DFT results

## Zn2Sn2PBi3 [C2]
WC results
remark: doubtful: it includes the strain energy of another functional's geometry
ΔH_f: 0.05 eV atom⁻¹

## Y4P3Se [I4/mmm], Bi-on-Y substitution (next to 5 P and 1 Se), 1 in 16
DFT (LDA) results
mean density of states in a window of roughly ±0.4 eV centred on E_F: 0.224 states/eV per atom

## Fe2PdNi [I4/mmm], (100) surface plane, 9.0 Å film
DFT-PBEsol results
surface energy γ: 2.45 J/m^2

## Co5Cu [P-6m2], (11-20) surface plane, 6.2 Å film
DFT-r2SCAN results
work function: 4.46 eV

## ordered InSe0.5S0.5 [Pmn21], 2D form, 3 layers
HISS results
electron affinity χ: 4.36 eV

## Co4Pd3 [P3m1], Ir-on-Co substitution (site 2 of 8), 12.5% Ir
HISS results
remark: doubtful: the cells may be in different spin or electronic states, so their differences needn't come from the stated change
mean density of states in a window of roughly ±0.4 eV centred on E_F: 0.377 states/eV per atom
electron spin polarization in an energy window around E_F: -43.63 %
cell spin magnetic moment: 16.69 Bohr magnetons
maximum local spin moment: 2.328 Bohr magnetons

## Mg3ZrAu2 [Pmc21], (110) surface plane, 8.1 Å film
DFT-PBEsol results
surface energy γ: 1.27 J/m^2

## Ni2Ge [P63/mmc], Zn substituting for Ge, 1 in 12
MACE-MPA-0 (machine-learned potential) results
ΔE_sub: 0.28 eV

## Sr2Rh4BiSb3 [C222], neutral vacant Rh site (site 2 of 3), 30-atom cell, from the pure elements
DFT-PBEsol results
formation enthalpy: 0.77 eV

## MgZn2Hg2S3Se2 [C2]
DFT-HSE06 results
crystal density: 5.594 g/cc
mean nearest-neighbor separation: 2.456 Å
cell length a: 5.781 Å
lattice constant b: 28.91 Å
c lattice constant: 5.759 Å
conventional-cell β: 90.24 degrees

## titanium dibromide [C2/m], neutral vacant Br site (site 2 of 2), 36-atom cell, Ti-rich
GAM results
remark: doubtful: it includes the strain energy of another functional's geometry
formation enthalpy: 1.40 eV

## TaCo [P63/mmc], neutral Ta-on-Co antisite, 36-atom cell, Co-rich
DFT-PBEsol results
formation enthalpy: 1.59 eV